First-principles data

## a-Ga-Zn-O (cation ratio Ga:Zn = 1:1), Ga atom (bonded to 4 O; 3.43 Å from the defect) at interstitial H (charge -1; as a hydroxyl; nearest metals Zn at 2.4 Å, Zn at 2.4 Å, Zn at 2.5 Å, Zn at 2.6 Å and Ga at 2.7 Å)
HSE06 on r2SCAN geometries results
remark: such values missed their lab check; a learned potential made the glass; metals trap two of the electrons; includes a lasting rearrangement of the glass
quadrupole coupling C_Q of ⁷¹Ga: 35.9 MHz

## first transition state in the aqueous oxidation of the Si-Si bond of SiF3-SiH2CH3 (a cluster model of carbon-doped silicon) by H2O2, 3 further explicit waters, etchant at 1 mol/L, multistep oxidation; at this point: Si-O forms and H transfer
B3LYP-D4/C-PCM results
Si-Si distance (bond to the leaving group): 2.359 Å
magnitude of the imaginary frequency: 454 cm-1
Si-O distance (forming bond): 1.897 Å
angle between the forming bond and the bond to the leaving group: 88 degrees

## amorphous In-Ga-Zn-O (In:Ga:Zn = 1:4:1), O atom (bonded to 2 Ga and 1 Zn at 1.81 to 1.94 Å) (the lower in coupling of 2 such), defect-free, quenched sample 4
r2SCAN results
remark: such values missed their lab check; a learned potential made the glass
quadrupole coupling C_Q of ¹⁷O: 4.85 MHz
field-gradient asymmetry η: 0.62

## monolayer MoS2, after adsorbing 2.9 H per nm², reaction 1/2 H2(g) → H(surface), 1.40 nm² cell
HSE06//r2SCAN+rVV10 results
remark: not checked against measurements; a rebuilt layer, which a real surface needn't reach
mean reaction energy (from zero up to this coverage): 1.08 eV
mean reaction energy (from 1.4 per nm² up to this coverage): 0.83 eV